Calculated properties

Compound, Space group, System, Theory, Remark, Result
α-cristobalite SiO2(101) with 4.9 single silanols per nm², -, "band of the rock of CH3 bonded to Si (the highest in wavenumber of 3 such; 2 modes per cell) at the reacting site after the step O-H* + SiMe3(OEt) → O-SiMe2(OEt)* + CH4, 1.6 nm² cell", GGA-PBEsol, such values missed their lab check in r2SCAN+rVV10; the product may have lower forms, harmonic wavenumber (intensity-weighted mean) 808 cm-1
tetragonal (P42/nmc) Hf0.75Zr0.25O2 with Gd on 12.5% of the cation sites and compensating vacancies on 3.12% of the O sites, -, "stress-free, one quasi-random Hf21Zr7Gd4O62 cell", r2SCAN+rVV10, nearer to cubic than to tetragonal, effective coordination number of O 3.5; mean bond length of O 2.166 Å
H2O* on Al-terminated Ni2Al3(10-11), -, -, detailed balance with unit sticking on RPBE//rev-vdW-DF2, the same calculation in rev-vdW-DF2 missed its lab check on binding energies, log10 of the desorption rate constant in s⁻¹ (200 °C) 11.3; log10 of the desorption rate constant in s⁻¹ (300 °C) 11.9; log10 of the desorption rate constant in s⁻¹ (400 °C) 12.3
reaction Ru(C2H5)Cp(CO)2* → Ru(C2H4)Cp(CO)2* + H* on Ru(0001) precovered with 5.0 O per nm², -, in-plane cell area 1.59 nm², harmonic transition-state theory on optB88-vdW//rev-vdW-DF2, "the same calculation in rev-vdW-DF2 missed its lab check on clean surfaces' barriers; may be too fast, as any rise to the separated fragments isn't counted", log10 of the forward rate constant in s⁻¹ (200 °C) 2.7; log10 of the forward rate constant in s⁻¹ (300 °C) 4.3; log10 of the forward rate constant in s⁻¹ (400 °C) 5.4
Ru2Al3, I4/mmm, "C trapped at a vacancy of Al, the lowest of the inequivalent Al sites, C next to 4 Ru and 1 Al, including the vacancy's formation, C taken from CH4 with release of H2, removed Al referred to the pure element", PBEsol on rescaled r2SCAN geometries, not checked against measurements, solution energy (without zero-point energy) 3.80 eV; solution energy (with zero-point energy from r2SCAN) 3.24 eV
gas-phase ion-pair formation e⁻ + Co(CO)(NO)(NMe3) → Co(CO)(NO)⁻ + NMe3⁺ + e⁻, -, -, B2GP-PLYP-D3(BJ)//ωB97X-D3(BJ), not checked against measurements, thermochemical threshold energy at 0 K 7.20 eV
crystalline Si3Ge (P-4m2) with 7.5×10²⁰ cm⁻³ of Be impurities at 6.25% Ge-site occupancy, -, "non-SOC calculation, ordered alloy host at its undoped r2SCAN lattice constants, periodic neutral impurity array", r2SCAN meta-GGA, the same calculation in HSE06 missed its lab check, optical effective mass along c (undoped host with as many holes in rigid bands) 0.374 m_e; optical effective mass perpendicular to c (undoped host with as many holes in rigid bands) 0.373 m_e
gaseous SbMe2(iPr), -, name: isopropyldimethylantimony, G0W0@ωB97X-D3(BJ)//ωB97X-D3(BJ), not checked against measurements, "binding energy of occupied level 2 (counted from the highest, with levels of like energy grouped) 9.8 eV; binding energy of occupied level 3 (counted from the highest, with levels of like energy grouped) 10.5 eV; binding energy of occupied level 4 (counted from the highest, with levels of like energy grouped) 12.2 eV; binding energy of occupied level 5 (counted from the highest, with levels of like energy grouped) 13.7 eV; binding energy of occupied level 6 (counted from the highest, with levels of like energy grouped) 14.0 eV; binding energy of occupied level 7 (counted from the highest, with levels of like energy grouped) 14.3 eV"
alpha-tellurium(IV) oxide, #92, "Ag interstitial defect (Ag_i), each chemical potential set to the energy per atom of the pure element", r2SCAN with HSE06 band edges, a lower state may be missing; not checked against measurements, formation energy with Fermi level in mid gap 2.01 eV; most stable charge with Fermi level in mid gap 1 e
a-Si3N4 with F and NH after structural rearrangement, -, "one impact of a neutral 25 eV Cl atom, normal-incidence trajectory, lateral offset 1.77 Å from H (0.7 Å above top) and 1.30 Å from N (at top), T = 0 K, depths from the top host atom (positive into the slab)", r2SCAN molecular dynamics, "one trajectory, not a mean; a learned potential made the glass", kinetic energy of the slab (at 0.8 fs) 0.00 eV; kinetic energy of the slab (at 6.1 fs) 0.01 eV; kinetic energy of the slab (at 11.5 fs) 0.04 eV; kinetic energy of the slab (at 16.9 fs) 0.32 eV; kinetic energy of the slab (at 23.4 fs) 2.50 eV; kinetic energy of the slab (at 31.1 fs) 7.86 eV
"H-saturated 4H-SiC(0001) surface, one H per top Si", -, "reaction Si-H* + ZnEt2 → Si-ZnEt* + C2H6 (ligand exchange on a hydrogen-ended surface), in-plane supercell area of 0.98 nm²", transition-state theory on HSE06-D3(BJ)//r2SCAN+rVV10 with a CCSD(T) cluster correction, not checked against measurements; on the hexagonally stacked one of this polytype's two terraces, "log10 of the rate of crossing the barrier in s⁻¹ (from the gas at 1 Torr, per free site, 100 °C) -18.0; log10 of the rate of crossing the barrier in s⁻¹ (from the gas at 1 Torr, per free site, 200 °C) -13.9; log10 of the rate of crossing the barrier in s⁻¹ (from the gas at 1 Torr, per free site, 300 °C) -11.2; log10 of the rate of crossing the barrier in s⁻¹ (from the gas at 1 Torr, per free site, 400 °C) -9.2; log10 of the rate constant of crossing the barrier in s⁻¹ (from the adsorbed state, 100 °C) -12.9; log10 of the rate constant of crossing the barrier in s⁻¹ (from the adsorbed state, 200 °C) -7.4"
transition state in the aqueous cleavage of the Hf-O bond of Hf(OH)3-OAl(OH)2(H2O) (a cluster model of doped or mixed HfO2) by OH⁻, -, "3 further explicit waters, etchant at 1 mol/L, hydrolysis; at this point: Hf-O breaks", B3LYP-D4/C-PCM, -, magnitude of the imaginary frequency 83 cm-1
amorphous In-Ga oxide (In:Ga = 1:2), -, "Ga atom (bonded to 4 O; 3.55 Å from the defect) at interstitial H (charge +1; as a hydroxyl; nearest metals Ga at 2.4 Å, Ga at 2.4 Å, Ga at 3.0 Å, Ga at 3.1 Å and In at 3.4 Å)", r2SCAN meta-GGA, "not checked against measurements; a learned potential made the glass; without the cell's charged background, about 0.2 eV higher per unit of positive charge; with the core hole its sign may differ", initial-state Ga 1s binding-energy shift (relative to its element's mean in the defect-free film) 0.49 eV; initial-state Ga 1s binding-energy shift (relative to the same atom without the defect) 0.06 eV
outward N diffusion at Pt(111), -, "5 N adatoms per cell (10.6 nm⁻²), the most weakly bound one resurfacing from its preferred site at most 2.15 Å deep to its preferred surface site while the rest remain adsorbed", r2SCAN+rVV10 on rescaled rev-vdW-DF2 geometries, not checked against measurements, overall barrier (without zero-point energy) 1.53 eV
Pt(111)/wz-Al0.67Sc0.33N(0001)/Pt(111) heterostructure under short-circuit conditions, -, "8 cation planes thick, ordered alloy with zigzag chains of the rarer cation, fcc Pt strained to fit the film, abrupt single-domain model, with Sc in place of all the outermost cations at its top interface", PBEsol on r2SCAN+rVV10 geometries, not checked against measurements; a band edge may be pinned at the Fermi level, difference between the polarities in the two interfaces' mean electron barrier (polarized up minus down) 0.29 eV
iridium(IV) oxide (IrO2), #136, "Ar interstitial defect (Ar_i), most favorable site, Ar coordination: 6 O + 6 Ir, reference state: Ar(g)", RPBE on rescaled r2SCAN geometries, not checked against measurements, solution energy (without zero-point energy) 9.37 eV; solution energy (with zero-point energy from r2SCAN) 9.44 eV